Compound	Case	Theory	Remark	Transition-state energy relative to the isolated neutral dangling bond and gas-phase H₂ [eV]
•N≡Ga3 center near the Si₃N₄ interface with polar GaN surfaces	0.9 Å into the GaN from interface 2, the N face, (000-1), of GaN against Si3N4, total charge 0, reaction: N• + H2 → N-H + H	HSE06	one path at one site in one model; the released atom ends up bonded, not free; an end point may not be fully relaxed; more than one step, with one saddle converged; not checked against measurements	0.44